First-principles data

HfCp(NMe2)3 adsorbed on amorphous SiO2 with 4.1 OH per nm², coverage 0.69 per nm², intact; ωB97M-V//r2SCAN+rVV10 (remark: the same calculation in r2SCAN+rVV10 missed its lab check; one small patch, and a learned potential made the glass; the surface is metastable, as it has a lower form; at best metastable, as a reacted form is lower in r2SCAN+rVV10); adsorbate binding energy Eb (more negative = stronger binding) -1.29 eV
amorphous InGaZnO₄, O atom (bonded to 1 In, 1 Ga and 2 Zn; 3.80 Å from the defect) at interstitial H (charge -1; as a hydroxyl; nearest metals Zn at 2.4 Å, Ga at 2.5 Å, Ga at 2.7 Å, Zn at 2.9 Å and Zn at 2.9 Å); LAK on r2SCAN geometries (remark: such values missed their lab check; a learned potential made the glass; it may ionize in a larger cell; metals trap two of the electrons, and in HSE06 such forms are almost never as stable as charge +1); ¹⁷O QCC (C_Q) -3.31 MHz